Computed values

Formula	System	Theory	Remark	Thermodynamic transition level ε(+3/+2) relative to the valence band maximum of amorphous InGaZnO4 [eV]
tungsten substituting for gallium together with added hydrogen near the amorphous SiO2/amorphous InGaZnO4 interface	0.3 Å into the amorphous InGaZnO4 from interface 1	TASK	one site in one model; the glass itself may hold the carrier; the passivant doesn't stay bonded at the defect; its depth differs with its charge; not checked against measurements	1.65